Computed values

Sc4GeAsS2 [P2/m]
functional: r2SCAN
mean Bader charge (Sc): 1.65 e
mean Bader charge (Ge): -1.84 e
mean Bader charge (As): -1.75 e
mean Bader charge (S): -1.51 e

CaYMgAg [P4mm]
functional: r2SCAN
resistivity times mean free path along worst axis: 20.9 ×10⁻¹⁶ Ω m²

Rb10Au4Se [#166]
functional: r2SCAN
states at the Fermi level: 0.60 per eV per atom

MnZrSnO6 [#102]
functional: r2SCAN+U
mean spins with what they induce (Mn): 3 μB

Pd7AgTe2 [#139]
functional: r2SCAN
electrons per atom (filled shells, Pd 4d): 9.3
band centre from the Fermi level (filled shells, Pd 4d): -2.76 eV
electrons per atom (filled shells, Ag 4d): 9.9
band centre from the Fermi level (filled shells, Ag 4d): -4.11 eV
electrons per atom (filled shells, Te 5s): 1.7
band centre from the Fermi level (filled shells, Te 5s): -12.73 eV

ThCr2B6 [#71]
functional: r2SCAN
nearest neighbours (B–B): 1.76 Å
nearest neighbours (Cr–B): 2.13 Å
nearest neighbours (Th–B): 2.82 Å

HfRhGe [Pnma]
functional: r2SCAN
states at the Fermi level per eV per atom of its element (Hf 5d): 0.85
states at the Fermi level per eV per atom of its element (Rh 4d): 0.69
states at the Fermi level per eV per atom of its element (Ge 4s): 0.013
states at the Fermi level per eV per atom of its element (Ge 4p): 0.28

Mn6O5F7 [#38]
functional: r2SCAN+U
states at the Fermi level: 0.11 per eV per atom

LaBiSe3 [#11]
functional: r2SCAN+rVV10
mean electron effective mass: 0.55 electron masses

Cs2KCu2F7 [#139]
functional: r2SCAN
nearest neighbours (Cu–F): 1.91 Å
nearest neighbours (K–F): 2.82 Å
nearest neighbours (Cs–F): 2.99 Å

Li8CoN3 [#12]
functional: r2SCAN
distance to the next valence band of its spin: 0.11 eV

CaSn2N2 [#166]
functional: r2SCAN+rVV10
gap slope with pressure: -143 meV/GPa
calculated gap slope with log volume: 4.78 eV
calculated least direct gap slope with log volume: 3.60 eV
hydrostatic bulk modulus: 33.4 GPa